According to HSE06 ΔSCF on r2SCAN+rVV10 geometries, a C atom (in C2H6NSn; bonded to 3 H and N; one of 2 alike) of the adsorbed product of the step O-H* + (O)2Sn(NMe2)2* → (O)3Sn(NMe2)* + HNMe2 (earlier: Sn(NMe2)4 binds at O-H and loses NMe2 as HNMe2, then the grafted group loses NMe2 as HNMe2 to another O-H) on amorphous SiO2 with 4.1 OH per nm² (coverage 0.69 per nm²) (remark: its lab check passed, but had no case like this; one small patch, and a learned potential made the glass; the surface is metastable, as it has a lower form; the product may have lower forms) has a core-level C 1s binding energy (from the vacuum level of the adsorbate-free surface, calibrated to one measured line) of 291.34 eV.